DFT results

Task: estimate the HSE06+D3 result for the cadmium zinc sulfide CdZn₃S₄ (I4̄2m).
Answer: volume 20.4 Å³/atom